Fe-Cu-Sn compound FeCuSn4 [I4/mcm] / r2SCAN / mean Bader basin volume (Fe) 14.0 Å³ / mean Bader basin volume (Cu) 15.0 Å³ / mean Bader basin volume (Sn) 23.0 Å³